Calculated properties

We ran r2SCAN+rVV10 on a surface Ge atom (bonded to 2 Si and Ge, and to C of the adsorbate; 1.9 Å below the adsorbate-free surface's top heavy atom) beside reacted ZnEt2 (split into C2H5ClZn (with Cl from the slab, on Cl) and C2H5 (on Ge)) on Cl/Si0.5Ge0.5(100)-(2×1) with two Cl per dimer, one on each atom (0.82 nm⁻² coverage) (remark: one random arrangement of the alloy; other products may be lower) and found that its distance from Ge to its nearest bonded Si neighbour is 2.43 Å, its d_max(Ge–Si) is 2.45 Å, its internuclear distance of the germanium-germanium bond is 2.46 Å and its d(Ge–C_ads) is 1.98 Å.